Computed values

With r2SCAN meta-GGA, we obtain for Zn2SnSiN4 (space group No. 82) a bandgap pressure coefficient αP of 27.5 meV/GPa, a calculated change in band gap per unit volumetric strain of -4.96 eV, a calculated dE_g^dir/d ln V of -4.36 eV and an inverse volume compressibility of 180 GPa.
Calculations on MnBr2·2H2O (space group No. 12) with r²SCAN+U+rVV10 yield a bandgap pressure coefficient αP of 80.4 meV/GPa, a calculated change in band gap per unit volumetric strain of -1.62 eV, a calculated dE_g^dir/d ln V of -1.72 eV, a log-log slope of magnetic moment versus volume of 0.03 and an inverse volume compressibility of 20.2 GPa.
Calculations on MnPt2O6 (space group No. 162) with r2SCAN meta-GGA yield a bandgap pressure coefficient αP of 24.0 meV/GPa, a calculated change in band gap per unit volumetric strain of -5.10 eV, a calculated dE_g^dir/d ln V of -4.67 eV, a log-log slope of magnetic moment versus volume of 1.00 and an inverse volume compressibility of 213 GPa.
With r²SCAN+U, we obtain for Sr2FeO3 (space group Immm) a bandgap pressure coefficient αP of -22.5 meV/GPa, a calculated change in band gap per unit volumetric strain of 2.27 eV, a calculated dE_g^dir/d ln V of 2.05 eV, a log-log slope of magnetic moment versus volume of 0.07 and an inverse volume compressibility of 101 GPa.
With r2SCAN meta-GGA, we obtain for Ba4Bi3SbO12 (space group No. 12) a bandgap pressure coefficient αP of 11.3 meV/GPa, a calculated change in band gap per unit volumetric strain of -1.40 eV and an inverse volume compressibility of 124 GPa.
Calculations on C16H40Br6Mg4O5 (space group I-4) with r²SCAN+rVV10 yield a bandgap pressure coefficient αP of 165 meV/GPa, a calculated change in band gap per unit volumetric strain of -1.66 eV, a calculated dE_g^dir/d ln V of -1.66 eV and an inverse volume compressibility of 10.0 GPa.
Calculations on La4Bi2O9 (space group No. 1) with r2SCAN meta-GGA yield a bandgap pressure coefficient αP of -36.3 meV/GPa, a calculated change in band gap per unit volumetric strain of 1.98 eV, a calculated dE_g^dir/d ln V of 1.61 eV and an inverse volume compressibility of 54.5 GPa.
With r²SCAN+U, we obtain for RbK2Mn2F7 (space group I4/mmm) a bandgap pressure coefficient αP of 15.3 meV/GPa, a calculated change in band gap per unit volumetric strain of -0.84 eV, a calculated dE_g^dir/d ln V of -0.87 eV, a log-log slope of magnetic moment versus volume of 0.06 and an inverse volume compressibility of 55.3 GPa.